* Al5Ga in Cmmm: PBEsol bulk elastic modulus 76 GPa
* NaRhF6 in R-3: PBEsol bulk elastic modulus 6 GPa
* K2HgSe in Fm-3m: PBEsol bulk elastic modulus 20 GPa
* AlGaTa2O8 in Cm: PBEsol bulk elastic modulus 191 GPa
* Ti4Ir in I4/m: HSE06 bulk elastic modulus 157 GPa
* SrGeS2 in R-3m: PET-OMat-S (machine-learned potential) bulk elastic modulus 55 GPa
* W2CuRh in Pmm2: PET-OMat-S (machine-learned potential) bulk elastic modulus 245 GPa
* SrMgZn2Ga2 in P-3m1: PET-OMAD-S (machine-learned potential) bulk elastic modulus 49 GPa